Formula & Symmetry & System & Theory & Remark & Result \\
\hline
Ca-La-Cu-Ga compound CaLaCuGa & F$\bar{4}$3m, #216 & - & rVV10 & - & density of states within about 0.2 eV of the Fermi energy 0.717 states/eV per atom; mean Fermi velocity ⟨v$_{F}$⟩ 4.231 10⁵ m/s \\
Sc$_{3}$C$_{2}$ (scandium carbide) & R$\bar{3}$m, #166 & on the lattice of Sc3N2 & r²SCAN & - & density of states within about 0.2 eV of the Fermi energy 0.413 states/eV per atom \\
Mg-Pt-Pd compound MgPtPd$_{2}$ & P4/mmm, #123 & +1% biaxial strain in the (001) plane & vdW-DF-cx & - & density of states within about 0.2 eV of the Fermi energy 0.947 states/eV per atom; mean Fermi velocity ⟨v$_{F}$⟩ 3.697 10⁵ m/s; strain energy 0.657 meV atom⁻¹; mean in-plane stress (negative in compression) 0.972 GPa \\
C15 Laves phase BaPd$_{2}$ & - & - & HSE & - & density of states within about 0.2 eV of the Fermi energy 0.278 states/eV per atom \\
CrRh3 & Pm-3m & - & optB88-vdW+SOC & - & density of states within about 0.2 eV of the Fermi energy 1.024 states/eV per atom; maximum local spin moment 1.780 μ_B; largest single-atom μ$_{orb}$ (magnitude) 0.021 μ_B \\
SrGdZn2Ga2 & P-3m1 & - & HISS & - & density of states within about 0.2 eV of the Fermi energy 0.302 states/eV per atom; degree of spin polarisation around E$_{F}$ -3.29 %; maximum local spin moment 7.091 μ_B \\
Mo4RuAlN2 & P-6m2 & on the lattice of Ti4RuAlN2 & HSE & - & density of states within about 0.2 eV of the Fermi energy 0.724 states/eV per atom \\
ZrTiGe (zirconium titanium germanide) & I4/mmm, #139 & - & HSE12s & - & density of states within about 0.2 eV of the Fermi energy 0.835 states/eV per atom \\
Hf-Ag-Sn compound HfAgSn$_{2}$ & P4/mmm, #123 & - & DFT-LDA & - & density of states within about 0.2 eV of the Fermi energy 0.470 states/eV per atom; mean Fermi velocity ⟨v$_{F}$⟩ 5.590 10⁵ m/s \\
ScTiIrGa & P4mm & - & GGA-PBEsol & - & density of states within about 0.2 eV of the Fermi energy 0.893 states/eV per atom; mean Fermi velocity ⟨v$_{F}$⟩ 2.298 10⁵ m/s; shear modulus (VRH average) 60.08 GPa; isotropic Young's modulus in the Voigt–Reuss–Hill (VRH) scheme 157.2 GPa; elastic stiffness c11 240.0 GPa; elastic stiffness c12 63.78 GPa \\
Ba$_{2}$CoSi (barium cobalt silicide) & R3m, #160 & - & vdW-DF-cx & - & density of states within about 0.2 eV of the Fermi energy 1.087 states/eV per atom; mean Fermi velocity ⟨v$_{F}$⟩ 2.456 10⁵ m/s \\
L12 TiPt$_{3}$ & - & - & DFT-LDA & doubtful & density of states within about 0.2 eV of the Fermi energy 0.516 states/eV per atom \\
SrPtAs (strontium platinum arsenide) & P$\bar{6}$m2, #187 & - & AM05 & - & density of states within about 0.2 eV of the Fermi energy 0.489 states/eV per atom; mean Fermi velocity ⟨v$_{F}$⟩ 5.917 10⁵ m/s; relative energy E$_{rel}$ (reference: P63/mmc structure) -4.15 meV atom⁻¹ \\
CoNiW$_{2}$As$_{4}$ (cobalt nickel tungsten arsenide) & P$\bar{3}$m1, #164 & - & r²SCAN & - & density of states within about 0.2 eV of the Fermi energy 0.351 states/eV per atom \\
YNiGe & P4/nmm & - & HSE & - & density of states within about 0.2 eV of the Fermi energy 0.597 states/eV per atom \\
Ca-Rh-Cu-Ga compound Ca$_{2}$RhCuGa & Imm2, #44 & at 1.5 GPa & GGA-PBEsol & - & density of states within about 0.2 eV of the Fermi energy 0.511 states/eV per atom \\
Ti$_{3}$Ge$_{5}$As & C2, #5 & - & r²SCAN & - & density of states within about 0.2 eV of the Fermi energy 0.343 states/eV per atom \\
Ta$_{2}$V$_{2}$CN & Pm, #6 & - & r²SCAN & - & density of states within about 0.2 eV of the Fermi energy 0.512 states/eV per atom; orientationally averaged unscreened plasma frequency 4.537 eV; ⟨ρλ⟩ (orientational average) 10.84 10⁻¹⁶ Ω m² \\
Rh-Pt compound Rh$_{3}$Pt & I4/mmm, #139 & - & rev-vdW-DF2 & - & density of states within about 0.2 eV of the Fermi energy 1.544 states/eV per atom; mean Fermi velocity ⟨v$_{F}$⟩ 4.114 10⁵ m/s \\
Nb$_{2}$BAs & P6$_{3}$/mmc, #194 & - & MS-PBEl & - & density of states within about 0.2 eV of the Fermi energy 0.288 states/eV per atom \\
V$_{2}$PdN (vanadium palladium nitride) & R3m, #160 & - & r²SCAN & - & density of states within about 0.2 eV of the Fermi energy 0.647 states/eV per atom; mean Fermi velocity ⟨v$_{F}$⟩ 3.088 10⁵ m/s; orientationally averaged unscreened plasma frequency 3.783 eV; in-plane Drude plasma frequency 4.139 eV; c-axis Drude plasma frequency 2.945 eV; ⟨ρλ⟩ (orientational average) 12.20 10⁻¹⁶ Ω m² \\
Zr-W-In compound Zr$_{2}$WIn & P4/mmm, #123 & - & HSE & - & density of states within about 0.2 eV of the Fermi energy 0.411 states/eV per atom; mean Fermi velocity ⟨v$_{F}$⟩ 5.194 10⁵ m/s; shear modulus (VRH average) 52.81 GPa; isotropic Young's modulus in the Voigt–Reuss–Hill (VRH) scheme 139.7 GPa; elastic stiffness c11 222.4 GPa; elastic stiffness c12 99.67 GPa \\
TaWSe$_{2}$Te$_{2}$ & P3m1, #156 & -1% biaxial strain in the (0001) plane & r²SCAN & - & density of states within about 0.2 eV of the Fermi energy 0.472 states/eV per atom \\
BaSrZnAl & R3m & - & vdW-DF3-opt2 & - & density of states within about 0.2 eV of the Fermi energy 1.130 states/eV per atom; mean Fermi velocity ⟨v$_{F}$⟩ 2.258 10⁵ m/s \\
Hf$_{2}$ZrSe$_{4}$Te$_{2}$ & P3m1, #156 & at 1 GPa & mBEEF & - & density of states within about 0.2 eV of the Fermi energy 0.161 states/eV per atom \\
TaCuGe2 & P4/nmm & - & r²SCAN & - & density of states within about 0.2 eV of the Fermi energy 0.242 states/eV per atom \\
MgCd2Sn & P4/mmm & on the lattice of MgAg2Sn & r²SCAN & - & density of states within about 0.2 eV of the Fermi energy 0.306 states/eV per atom; mean Fermi velocity ⟨v$_{F}$⟩ 13.08 10⁵ m/s; orientationally averaged unscreened plasma frequency 9.098 eV; in-plane Drude plasma frequency 8.941 eV; c-axis Drude plasma frequency 9.404 eV; ⟨ρλ⟩ (orientational average) 8.848 10⁻¹⁶ Ω m² \\
HfRuNiSi$_{2}$ (hafnium ruthenium nickel silicide) & I$\bar{4}$m2, #119 & - & HISS & - & density of states within about 0.2 eV of the Fermi energy 0.297 states/eV per atom \\
Nb3Te2 & I4/mmm & +2% biaxial strain in the (001) plane & rVV10 & - & density of states within about 0.2 eV of the Fermi energy 0.595 states/eV per atom; mean in-plane stress (negative in compression) 4.438 GPa \\
rocksalt vanadium(IV) carbide & - & +1.12% shear strain between [110] and [001] & TASK & - & density of states within about 0.2 eV of the Fermi energy 0.503 states/eV per atom; mean Fermi velocity ⟨v$_{F}$⟩ 5.212 10⁵ m/s \\
ZrSiC$_{2}$ & Pmn2$_{1}$, #31 & - & GGA-PBEsol & - & density of states within about 0.2 eV of the Fermi energy 0.202 states/eV per atom \\
ε-Cu$_{3}$Sn & Pmmn, #59 & +4.5% shear strain between [010] and [100] & DFT-LDA & - & density of states within about 0.2 eV of the Fermi energy 0.265 states/eV per atom \\